Simulation summary

Ir (Fm-3m), substrate-free layer, 1.09 nm thick, parallel to the (110) plane, 8 atomic layers, with 9.5 F atoms/nm² adsorbed in an ordered layer on the top face / r2SCAN (remark: magnetic here, unlike the bulk, perhaps spuriously) / geometry-optimised interlayer separation (layers 1 and 2 from the top): 1.227 Å / geometry-optimised interlayer separation (layers 2 and 3 from the top): 1.400 Å / geometry-optimised interlayer separation (layers 3 and 4 from the top): 1.411 Å
CoSi2 (Fm-3m), substrate-free layer, 2.45 nm thick, parallel to the (111) plane, 24 atomic layers, both faces Si-terminated and cut 0.77 Å above the next Co layer / r2SCAN / geometry-optimised interlayer separation (layers 1 and 2 from the top): 0.652 Å / geometry-optimised interlayer separation (layers 2 and 3 from the top): 0.776 Å / geometry-optimised interlayer separation (layers 3 and 4 from the top): 1.514 Å